First-principles data

Q: What does r2SCAN+rVV10 give for a free-standing (101) film of 6 cation layers cut from rutile (P42/mnm) SnO2 (with 1 × (O added as a peroxide) on each face per 27 Å² cell) (remark: not checked against measurements; rough)?
A: The energy of a triplet state above the singlet is 2.5 eV.

Q: What does PBEsol ΔSCF on r2SCAN+rVV10 geometries give for an Al atom (in CH3Al; bonded to C, and to 3 O of the surface) of the adsorbed product of the step O-H* + O-AlMe2* → (O)2AlMe* + CH4 (earlier: AlMe3 monomer binds at O-H and loses Me as CH4) on α-Al$_2$O$_3$ (0001) (hydroxylated, bridging OH: 15.3 nm⁻²) (at a coverage of 0.73/nm²) (remark: not checked against measurements; the product may have lower forms)?
A: The core-level Al 2p3/2 binding-energy shift (relative to Al bonded to 3 C in gaseous AlMe3) is -2.04 eV.

Q: What does r2SCAN+rVV10 give for the band of the Si-O stretch of OH bonded to Si (mixed with the bend of OH bonded to Si; motion of the slab's own bonds; the lower in wavenumber of 2 such; 7 modes per cell) on (101)-oriented alpha-cristobalite SiO$_2$ with 4.9 Q3 Si-OH surface sites per nm² (1.6 nm² supercell)?
A: The mean length of the stretching bonds is 1.630 Å, the Cartesian force constant between the bond's two atoms (along the bond) is 26.2 eV/Å² and the share of the named motion in the band is 63 %.

Q: What does r2SCAN + transition-state theory with a kT/h prefactor give for V_O near the a-Al$_2$O$_3$/a-InGaZnO$_4$ interface (2.0 Å into the amorphous Al2O3 from interface 1, total charge +2, reaction: H in the O vacancy + H on a nearby anion → the vacancy + H2) (remark: one path at one site in one model; not checked against measurements)?
A: The log10 of the zero-point-corrected forward rate per second (at 125 °C) is -3.3, the log10 of the zero-point-corrected forward rate per second (at 400 °C) is 3.6, the log10 of the zero-point-corrected reverse rate per second (at 125 °C) is 8.2 and the log10 of the zero-point-corrected reverse rate per second (at 400 °C) is 10.3.